According to HSE06+D3(BJ), Bi substituting for Se (site 3 of 5) in monoclinic NbMo3S3Se5 [Cm, no. 8] (sublattice concentration 1/10) has a substitutional energy of 2.17 eV. At the BLYP level, Sn substituting for Al in cubic Ta3Al2C [P4132, no. 213] (sublattice concentration 1/8) (remark: doubtful: it includes the strain energy of another functional's geometry) shows a substitutional energy of 1.74 eV. At the MACE-MPA-0 (machine-learned potential) level, Al substituting for Hg in trigonal HgZn2SSe2 [P3m1, no. 156] (sublattice concentration 1/4) shows a substitutional energy of -1.47 eV. At the MACE-MPA-0 (machine-learned potential) level, N substituting for As (next to 4 In) in monoclinic ordered In0.6Ga0.4As0.4Sb0.6 [C2, no. 5] (sublattice concentration 1/6) shows a substitutional energy of 1.42 eV. At the r2SCAN meta-GGA level, Rh substituting for Ti in ramsdellite-type TiO2 (sublattice concentration 1/8) shows a substitutional energy of 7.87 eV. According to SevenNet-l3i5 (machine-learned potential), Ag substituting for Mg in trigonal Mg3Y3PtPd2 [P31m, no. 157] (sublattice concentration 1/9) has a substitutional energy of 0.14 eV. At the GGA-PBEsol level, Ba substituting for Sr in monoclinic Sr2Ca3LaTe6 [C2/m, no. 12] (sublattice concentration 1/6) shows a substitutional energy of 0.02 eV. According to optB88-vdW, Au substituting for Ta (site 1 of 2) in TaSe3 [P21/m] (1 in 12) (remark: doubtful: it includes the strain energy of another functional's geometry) has a substitutional energy of 4.45 eV. According to HSE06 hybrid DFT, Ga substituting for Sn in monoclinic SnPSe3 [P21/c, no. 14] (sublattice concentration 1/8) has a substitutional energy of 1.01 eV. According to r2SCAN meta-GGA, Bi substituting for Si in monoclinic LiGaSi2O6 [C2/c, no. 15] (sublattice concentration 1/8) has a substitutional energy of 8.17 eV. At the r2SCAN meta-GGA level, Pb substituting for In in orthorhombic Mg3Au2In [Pmc21, no. 26] (sublattice concentration 1/4) shows a substitutional energy of 0.43 eV. According to r2SCAN meta-GGA, Nb substituting for Bi in anti-ThCr2Si2-type La2BiO2 (sublattice concentration 1/5) has a substitutional energy of 4.85 eV.